* PtSnTe in Pmn21: r2SCAN+rVV10 atomic volume 24.0 A^3/atom
* SrAcInO4 in C2/m: TASK calculated energy difference ΔE_g between the smallest direct and fundamental band gaps in TASK 0.00 eV